Calculated properties

HSE06 on r²SCAN+rVV10 geometries run on unsupported 4-cation-layer (111) slab cleaved from ferroelectric o-ZrO2 (Pca21), without surface passivation, polar axis along [001] (remark: this method missed its lab check; the k-mesh can miss a band edge) finished: bulk-referenced ionization potential of the positively polarized surface = 7.56 eV, ionisation energy I from bulk Ev at the surface with negative bound charge = 8.74 eV
one-shot HSE06 on r²SCAN+rVV10 orbitals and geometries run on a free-standing (-111) film of 5 cation layers cut from monoclinic (P21/c) HfO2, with 4 × (O replaced by 2 F) on each face per 44 Å² cell (remark: this method missed its lab check; the k-mesh can miss a band edge) finished: E_vac − E_VBM(bulk) averaged over both surfaces = 10.70 eV
r²SCAN+rVV10 run on freestanding (001)-oriented tetragonal Hf0.5Zr0.5O2 (P42/nmc) thin film with a thickness of 6 cation layers, layered order with alternate Hf and Zr planes, 3.6 × 3.6 × 5.2 Å reference cell for indices, 1×2 in-plane repeat, no surface passivation (remark: the same calculation in HSE06 missed its lab check; it may have no barrier to the lower form; only metastable; the k-mesh can miss a band edge) finished: E_vac − E_VBM(bulk) averaged over both surfaces = 8.22 eV